DFT results

a free-standing (011) slab of polar orthorhombic (Pca21) HfO2 with 8 cation layers (c-axis polarization, 1 NH3 added to each side of the slab, in-plane cell area 37 Å²) was studied in LDA on r2SCAN+rVV10 geometries (remark: not checked against measurements; includes the effect of the field from its faces' net charge; it may have no barrier to the lower form; only metastable), where its surface excess energy per unit area relative to the parent crystal and gaseous NH3 at 0 K, averaged over both sides equals 1.276 J/m2 and its energy with respect to the bulk monoclinic (P21/c) phase and isolated NH3 at 0 K equals 418.2 meV per cation.